compound	space group	system	functional	remark	result
O-vacancy defect in a sandwich of W(110), amorphous HfO2 and W(110)	-	N = 8.8×10¹³ cm⁻², a-HfO2 site coordinated to 4 Hf, 4.1 Å from the electrode's outermost plane at interface 1	r2SCAN	one site in one model; includes a wider rearrangement of the stack; only its sign was checked against measurements	shift of the electron barrier (positive if the effective work function rises) -0.28 eV
a-SiO2 in the dried state (surface concentration of free OH: 1.4/nm²) with Si sites that are strained and exposed	-	reaction Ge2H6 → GeH2(GeH3)* + H* (opening one of the surface's Si-O bonds), supercell area 1.45 nm², p_gas = 10 Pa	transition-state theory on optB88-vdW//r2SCAN+rVV10	r2SCAN+rVV10 missed its lab check on sticking probabilities; one patch of a glass that a learned potential made; the slab has a lower form	Arrhenius activation energy of the reaction from the adsorbed state (250 °C) 0.61 eV; log10 of the rate constant of the reaction from the adsorbed state in s⁻¹ (250 °C) 5.3; log10 of the reverse rate constant in s⁻¹ (250 °C) 2.0; log10 of the forward rate per site in s⁻¹, ignoring the reverse reaction (250 °C) -0.9
the gas-phase dissociation SiCl2(OSiMe3)⁺ → SiCl(OSiMe3) + Cl⁺	-	-	ωB97M-V//ωB97X-D3(BJ)	not checked against measurements	dissociation energy at 0 K 8.79 eV
one Pt atom on free-standing monolayer h-BN with a single B vacancy, at 2% biaxial tension	-	at the transition state for passing through	r2SCAN+rVV10	-	distance from the sheet's mid-plane 0.00 Å; Bader charge of Pt 0.81 e; Hirshfeld moment of Pt 0.46 μB; net spin moment 1 μB; shortest Pt-N distance 1.87 Å; deformation energy of the sheet 1.01 eV
Sb + I system (two neutral atoms in free space)	-	lowest-energy state found, with respect to the isolated atoms	scalar-relativistic MP2	not checked against measurements	interaction energy (0.8 Å apart) 782.3 eV; interaction energy (0.9 Å apart) 498.2 eV; interaction energy (1 Å apart) 317.9 eV; interaction energy (1.1 Å apart) 206.3 eV; interaction energy (1.2 Å apart) 136.9 eV; interaction energy (1.3 Å apart) 92.57 eV
CH3C(CH2)CH2 adsorbed on N-terminated ε-TaN(10-11)	-	-	rev-vdW-DF2	-	shortest bond from adsorbate C to surface Ta 2.21 Å; shortest bond from adsorbate H to surface Ta 2.23 Å; longest C-C bond length within the adsorbate 1.52 Å
α-In2Se3-like monolayer Ga2S3	-	biaxial strain of +4%, optimized from a polar starting geometry, lower metal four-coordinate and upper metal six-coordinate	HSE06 on r2SCAN+rVV10 geometries	not checked against measurements	theoretical band gap 2.35 eV
bixbyite In2O3	Ia-3	O_i, q = +2, point group C1	HSE06 at r2SCAN's lattice	-	mean distance from O to 2 O neighbours (for the defect's O) 1.411 Å
gaseous Sr(C5Me5)2	-	name: bis(pentamethylcyclopentadienyl)strontium	binary-encounter-Bethe (BEB) theory on Hartree-Fock orbitals with an ωB97M-V threshold	not checked against measurements	peak total electron-impact ionization cross section 52.3 Å²; electron energy at the peak of the ionization cross section 71 eV
wurtzite Al0.67Sc0.33N with B on 2.08% of the cation sites	-	stress-free, one quasi-random Al31Sc16BN48 cell	HSE06	the same calculation in r2SCAN+rVV10 missed its lab check	electromechanical coupling kt² 22.8 %
SiO2 on Si(111)	-	Si dangling bond (backed by three Si, a centre of the Pb family) near the interface, 1.1 Å into the Si from interface 1, Fermi level at the VBM of Si, against H2 molecules	r2SCAN	one site in one model; not checked against measurements	formation energy from the H-passivated site (charge +1) 1.13 eV; formation energy from the H-passivated site (charge 0) 1.04 eV; formation energy from the H-passivated site (charge -1) 1.87 eV
beta-Ga2O3	C2/m	As_O, lowest formation energy configuration for each q	r2SCAN	not checked against measurements	relaxation volume (charge +1, Fermi level at the valence band top) 17.5 Å³; relaxation volume (charge +1, Fermi level at the conduction band bottom) 24.8 Å³; slope of the formation energy with tensile biaxial strain in the (001) plane (charge +1, Fermi level at the valence band top) -414 meV/%; slope of the formation energy with tensile strain under uniaxial stress along [100] (charge +1, Fermi level at the valence band top) -120 meV/%
gaseous W(NH2)2	-	name: diamidotungsten	ωB97M-V//ωB97X-D3(BJ)	a ground state's spin is unsure	change in the cation's energy on relaxing from the neutral's geometry -0.92 eV; change in the anion's energy on relaxing from the neutral's geometry -0.08 eV
TiI4 on Al-terminated gamma-TiAl(110)	-	-	optB88-vdW//rev-vdW-DF2	the same calculation in rev-vdW-DF2 missed its lab check; an adsorbed state has a lower form, perhaps behind a barrier	adsorption energy (negative if bound) -1.12 eV; formation energy (against Ti(s), HI(g) and H2(g)) -5.86 eV
gaseous Fe(C6H6)	-	name: (benzene)iron	binary-encounter-Bethe (BEB) theory on Hartree-Fock orbitals with an ωB97M-V threshold	not checked against measurements; Hartree-Fock's electronic state may differ from DFT's; spin-contaminated	total electron-impact ionization cross section at 8 eV 0.712 Å²; total electron-impact ionization cross section at 10 eV 1.66 Å²; total electron-impact ionization cross section at 12 eV 2.59 Å²; total electron-impact ionization cross section at 15 eV 4.32 Å²; total electron-impact ionization cross section at 20 eV 7.55 Å²; total electron-impact ionization cross section at 30 eV 12.3 Å²
cyclo[CH2CH2CH2CH2CH2]* → cyclo[CH2CH2CH2CH2CH]* + H* on Si-terminated RhSi(011) (MnP type, b < a < c)	-	-	r2SCAN+rVV10//rev-vdW-DF2	the same calculation in rev-vdW-DF2 missed its lab check	activation barrier from the adsorbed reactant 1.02 eV; energy of the transition state relative to the gas-phase reactant 0.46 eV